crystal, space group, theory, hyperbolic bandwidth [eV], "mean ε2 over 800–2500 nm (interband only, no Drude term)"
GaZn2Cu2, "C2/m, #12", r2SCAN meta-GGA, 0.00, 32
Ni2Pt3Ga3, P63/mcm, r2SCAN meta-GGA, 0.00, 25
Al6Co, "Cmcm, #63", r2SCAN meta-GGA, 0.00, 69
Ni5Ge3, "Cmmm, #65", r2SCAN meta-GGA, 0.00, 25
Pt3B, P6322, r2SCAN meta-GGA, 0.00, 47
AuMg3Ba4, "P4/mmm, #123", r2SCAN meta-GGA, 0.00, 19
Sn3AuP, "P21/m, #11", r2SCAN+rVV10, 0.00, 42
Zn2LaSr2, "P4/mbm, #127", r2SCAN meta-GGA, 0.00, 31
Ir2PdZn6, P-31m, r2SCAN meta-GGA, 0.00, 36
Au4Pd3Sr2, "Fmmm, #69", r2SCAN meta-GGA, 0.00, 27
Ti6ZnN4, "Cmcm, #63", r2SCAN meta-GGA, 0.00, 38
Zn4Au3PtLa2, "P-4m2, #115", r2SCAN meta-GGA, 0.00, 46
CrRu2Zn, P4/mmm, r2SCAN meta-GGA, 0.10, 39
Fe4Co, C2/m, r2SCAN meta-GGA, 0.00, 27
AlEr, "Pbcm, #57", r2SCAN meta-GGA, 0.00, 42
Ga2Pt2ScCa, "P-3m1, #164", r2SCAN meta-GGA, 0.19, 17
Sc2MgO, R3m, r2SCAN meta-GGA, 0.00, 32
Mn2Ni3Ir3, Pmmm, r2SCAN meta-GGA, 0.00, 65
Zr4AsTe5, "C2/m, #12", r2SCAN+rVV10, 0.25, 15
GaCo3Y2, "P63/mmc, #194", r2SCAN meta-GGA, 0.00, 41
Y3Ni6Sn5, Immm, r2SCAN meta-GGA, 0.00, 32
Ga2CuSe4, "I-42m, #121", r2SCAN meta-GGA, 0.37, 2.9
Rh2Zr6N, "C2/m, #12", r2SCAN meta-GGA, 0.00, 41
SnAlZn2Au4, "R-3m, #166", r2SCAN meta-GGA, 0.00, 51
Rh3TiSc2, "P4/mmm, #123", r2SCAN meta-GGA, 0.00, 36
SnIn4CaSe8, "R3m, #160", r2SCAN+rVV10, 0.00, 1.6
L11 PtAg, R-3m, r2SCAN meta-GGA, 0.00, 24
Sr2Ag6ZnGa, C2/m, r2SCAN meta-GGA, 0.00, 41
AlGa8Sc2, "P4/mmm, #123", r2SCAN meta-GGA, 0.00, 63
Au3K2, "Immm, #71", r2SCAN meta-GGA, 0.62, 7.0
Sc8Ge3BiTe4, "R-3m, #166", r2SCAN meta-GGA, 0.00, 9.0
Bi3SnPd12, "P4/mmm, #123", r2SCAN meta-GGA, 0.00, 28